Crystal; Case; Method; Remark; Result
low-density a-InGaZnO4 model with ρ = 5.53 g·cm⁻³; Ga atom (bonded to 5 O at 1.83 to 1.98 Å), melt-quench model no. 5, without defects; LAK on r²SCAN geometries; "such values missed their lab check; a learned potential made the glass"; ⁷¹Ga quadrupole coupling C_Q (eQV_zz/h) -7.0 MHz
single Sb atom on a freestanding h-BN monolayer with a tetravacancy made by removing one nitrogen atom and its three nearest neighbours; -; HSE06+rVV10 on r²SCAN+rVV10 geometries; "not checked against measurements; the top is a crossing of two electronic states; assumes that the spin changes freely; leaving the opening costs more"; E_b for penetration through the sheet, from the landing site 0.07 eV